Ba₂LaNbO₆ in C2/m, monoclinic by PET-OMAD-S (machine-learned potential) -> lowest optical phonon at the zone centre (negative if imaginary) 63.47 cm⁻¹
HfNb2CN2 in P-3m1 by MACE-MPA-0 (machine-learned potential) -> lowest optical phonon at the zone centre (negative if imaginary) 76.70 cm⁻¹
cassiterite (tin dioxide) by DFT-PBEsol -> lowest optical phonon at the zone centre (negative if imaginary) 55.06 cm⁻¹
ZnCu₃O₄ in I4mm, tetragonal by PBE+D3(BJ) -> lowest optical phonon at the zone centre (negative if imaginary) 94.21 cm⁻¹
ordered InP₀.₂₅As₀.₂₅Sb₀.₅ in I4̄, tetragonal by DFT (r2SCAN) -> lowest optical phonon at the zone centre (negative if imaginary) 48.54 cm⁻¹
CaSnHf₂O₆ in P4/mmm, tetragonal by SevenNet-l3i5 (machine-learned potential) -> lowest optical phonon at the zone centre (negative if imaginary) -153.0 cm⁻¹
CaCdF₄ in P4/mmm, tetragonal, +1.6% biaxial (100) strain at constant perpendicular cell length by DFT-PBE -> lowest optical phonon at the zone centre (negative if imaginary) 72.52 cm⁻¹
ordered Si₀.₅Ge₀.₅ in P3̄m1, trigonal by GFN1-xTB (tight binding) -> lowest optical phonon at the zone centre (negative if imaginary) 67.40 cm⁻¹
L12 PdCu3 in Pm-3m, +2% biaxial strain in the (001) plane by DFT (r2SCAN) -> lowest optical phonon at the zone centre (negative if imaginary) 143.3 cm⁻¹
TiCo₂Al in P4/mmm, tetragonal by DFT-PBE -> lowest optical phonon at the zone centre (negative if imaginary) 188.1 cm⁻¹
lanthanum borate (LaBO₃) in Pnma, orthorhombic by DFT-PBEsol -> lowest optical phonon at the zone centre (negative if imaginary) 100.6 cm⁻¹
ordered Hf₀.₅Zr₀.₅Cl₄ in P2, monoclinic by PET-OMAD-S+D3(BJ) (machine-learned potential) -> lowest optical phonon at the zone centre (negative if imaginary) 43.39 cm⁻¹